Calculations on GaSi₂P in R3m with r²SCAN yield a density of 3.22 g/cm³, an energy above competing phases of 28 meV/atom and a cohesive energy of 4.12 eV/atom. With r²SCAN, we obtain for W₉C₄ in R32 a volume of 12.8 Å³/atom. Calculations on CaIn₃Se₄ in Pm-3m with r2SCAN+rVV10 yield a volume of 25.1 Å³/atom. With r2SCAN+rVV10, we obtain for an AgZn₂GaTe₄(001) slab in I-42m a surface energy of 0.49 J/m2. Calculations on the (102) surface of AuZn2 in Pnma with r²SCAN (remark: perhaps lowered by a distortion) yield a surface energy of 0.78 J/m2. With r²SCAN, we obtain for PdIr₃O₈ in Cmmm a theoretical band gap of 0.00 eV. Calculations on Fe₃Co₃Rh₂ in P4/mmm with r²SCAN yield a net moment of 2.12 μB/atom. Calculations on Bi₄As₄O₁₁S in P-1 with r2SCAN+D4 (remark: without LO-TO splitting) yield a top optical phonon of 749 cm-1. Calculations on TiSi5O12 in C2 with r²SCAN yield an energy of formation of -3.04 eV/atom. Calculations on PbTi3O7 in P21/m with HSE yield a volume of 13.3 Å³/atom. Calculations on ordered Na₀.₅Li₁.₅CuSn in I-42d with r2SCAN, for the best-conducting or the mean polarisation yield an energy of the lowest plasmon for the best-conducting or the mean polarisation of 2.13 eV. With r²SCAN, we obtain for AgGeAsSe₃ in Cc a theoretical band gap of 1.25 eV. With spin-polarised G₀W₀@r2SCAN (with PBEsol+U's spin-orbit coupling added), we obtain for Mg₃VO₄ in Pm-3m (start: r²SCAN) a band gap by G0W0 from r2SCAN with spin-orbit coupling of 2.96 eV, a splitting of the conduction edge between the spins by G0W0 from r2SCAN with spin-orbit coupling of 0.00 eV and a margin from the conduction edge up to the lowest empty d level by G0W0 from r2SCAN with spin-orbit coupling of 1.85 eV. With r2SCAN+rVV10, we obtain for a Pb₃SnGe₄Te₈(20-1) slab in Cm a surface energy of 0.36 J/m2. With r²SCAN, we obtain for BaCu₂O₄ in I4₁/a a volume of 13.3 Å³/atom. Calculations on CaTi₄O₈ in P-1 with r2SCAN+U yield a volume of 13.3 Å³/atom. With r²SCAN, we obtain for Li₃Rh₂Ge in P-3m1 a volume of 13.2 Å³/atom. Calculations on BeNb₂O₄ in P6₃/mmc (temperature: 300) with Boltzmann equation in PET-MAD, on a structure that the potential relaxed and DFT didn't yield a mean lattice thermal conductivity at 300 K by the Boltzmann equation in a learned potential of 17.95 W/(m K), a lattice thermal conductivity in its best direction at 300 K by the Boltzmann equation in a learned potential of 20.19 W/(m K), a lattice thermal conductivity in its worst direction at 300 K by the Boltzmann equation in a learned potential of 13.47 W/(m K), a ratio of the best direction's lattice thermal conductivity to the worst's at 300 K by the Boltzmann equation in a learned potential of 1.50, a mean lattice thermal conductivity with one isotope of each element at 300 K by the Boltzmann equation in a learned potential of 18.16 W/(m K) and a mean width of the phonons, as a share of their frequency, at 300 K by the Boltzmann equation in a learned potential of 1.77 %. With r²SCAN, we obtain for Ti₅Sn₂H₈ in P4/mmm (remark: the magnetic order is undecided) a largest atomic moment of 0.23 μB, a magnetisation of 0.00 T, a size of the spin polarisation at Fermi level of 0.00 % and a lead of parallel spins over the best other order of -2 meV per magnetic atom. With r²SCAN, we obtain for Nb₃Be₂Ga₂Si₂ in Immm an energy of formation of -0.46 eV/atom. With r²SCAN, we obtain for MgHf₂RhPt₂Sb₃ in P3m1 a density of 10.91 g/cm³, an energy above competing phases of 18 meV/atom and a cohesive energy of 5.29 eV/atom. With isotropic Eliashberg theory in r2SCAN, we obtain for Sc₂B₂C in R-3m (spin-orbit: if heavy) a superconducting temperature by isotropic Eliashberg theory of 0.5 K. With r2SCAN with the gap of HSE06, with independent particles, we obtain for SrZnOSe in P6₃mc a film's extinction coefficient k at 193 nm of 1.37 and a film's refractive index n at 193 nm of 2.47. With r²SCAN, we obtain for PbP₂S₆ in Fdd2 an electronic permittivity by r2SCAN of 5.98. With r²SCAN, we obtain for ZrNi₂B₂C in I4/mmm a density of 6.66 g/cm³, an energy above competing phases of 91 meV/atom, a cohesive energy of 6.32 eV/atom and a states at Fermi level of 0.68 per eV per atom. With HSE, we obtain for AlTa₇O₁₉ in C2/m an energy of formation of -2.95 eV/atom. With HSE, we obtain for Ba₂LaAs₂I in P-3m1 a volume of 37.2 Å³/atom. With phonons alone in r2SCAN, at 300 K, we obtain for Sc₃AlO in Pm-3m (spin-orbit: if heavy) a phonon-limited resistivity at 300 K of 31.47 μΩ cm and a mean free path of electrons at 300 K in r2SCAN, with any correction for spin-orbit coupling of 4.6 nm. With r2SCAN+rVV10, we obtain for KCdInSe₃ in Cc a shear modulus of 11 GPa and a Young's modulus of 30 GPa. With r2SCAN+U, we obtain for TiV₃O₈ in P1 a net moment of 0.25 μB/atom. With Boltzmann equation in PET-MAD, on a structure that the potential relaxed and DFT didn't, we obtain for Sr6Cu2O9 in P4/mnc (temperature: 300) a share of the lattice thermal conductivity that is tunnelling between modes at 300 K by the Boltzmann equation in a learned potential of 41.68 %, a share of the heat-carrying phonons' scattering that is by four-phonon collisions at 300 K by the Boltzmann equation in a learned potential of 22.3 %, a free path beyond which half of the heat is carried at 300 K by the Boltzmann equation in a learned potential of 1.4 nm, a lattice thermal conductivity along a at 300 K by the Boltzmann equation in a learned potential of 1.13 W/(m K), a lattice thermal conductivity along b at 300 K by the Boltzmann equation in a learned potential of 1.13 W/(m K) and a lattice thermal conductivity along c at 300 K by the Boltzmann equation in a learned potential of 1.07 W/(m K). With Boltzmann equation in r2SCAN, we obtain for ordered BeTe₀.₅Se₀.₅ in P-4m2 a share of the lattice thermal conductivity that is tunnelling between modes at 300 K by the Boltzmann equation in r2SCAN of 0.00 %, a ratio of the best direction's lattice thermal conductivity to the worst's at 300 K by the Boltzmann equation in r2SCAN of 1.30, a lattice thermal conductivity in its worst direction at 300 K by the Boltzmann equation in r2SCAN of 36.98 W/(m K), a mean width of the phonons, as a share of their frequency, at 300 K by the Boltzmann equation in r2SCAN of 0.30 % and a mean lattice thermal conductivity in r2SCAN at 300 K of 44.5 W/(m K).